tetragonal C$_{2}$NbW [P4/mmm], (110) surface plane, 8.8 Å film by optB86b-vdW → electronic density of states near the Fermi level (within about 0.2 eV) 0.538 states/eV per atom
monoclinic Al$_{2}$Co [P2/m] by PBE → electronic density of states near the Fermi level (within about 0.2 eV) 0.536 states/eV per atom
hexagonal BiPd$_{2}$Sb [P-6m2] by PW91 → electronic density of states near the Fermi level (within about 0.2 eV) 0.480 states/eV per atom, mean Fermi speed 7.897 10⁵ m/s
tetragonal AgCeCuGe$_{2}$ [I-4m2], (100) surface plane, 4.2 Å film by PBE (remark: doubtful) → electronic density of states near the Fermi level (within about 0.2 eV) 1.274 states/eV per atom